Calculated properties

At the G0W0@ωB97X-D3(BJ)//ωB97X-D3(BJ) level, gaseous SiF2Br2 (name: dibromodifluorosilane) (remark: not checked against measurements) shows a binding energy of occupied level 12, counted from the highest, with levels of like energy grouped of 24.9 eV, a binding energy of occupied level 13, counted from the highest, with levels of like energy grouped of 25.5 eV and a binding energy of occupied level 14, counted from the highest, with levels of like energy grouped of 38.3 eV.

At the G0W0@ωB97X-D3(BJ)//ωB97X-D3(BJ) level, gaseous Se(SiMe3)2 (name: bis(trimethylsilyl)selenium) (remark: not checked against measurements) shows a binding energy of occupied level 12, counted from the highest, with levels of like energy grouped of 20.7 eV, a binding energy of occupied level 13, counted from the highest, with levels of like energy grouped of 22.1 eV, a binding energy of occupied level 14, counted from the highest, with levels of like energy grouped of 23.0 eV and a binding energy of occupied level 15, counted from the highest, with levels of like energy grouped of 23.0 eV.

According to G0W0@ωB97X-D3(BJ)//ωB97X-D3(BJ), gaseous GeMe3(iPr) (name: isopropyltrimethylgermane) (remark: not checked against measurements) has a binding energy of occupied level 12, counted from the highest, with levels of like energy grouped of 22.0 eV, a binding energy of occupied level 13, counted from the highest, with levels of like energy grouped of 22.7 eV and a binding energy of occupied level 14, counted from the highest, with levels of like energy grouped of 24.6 eV.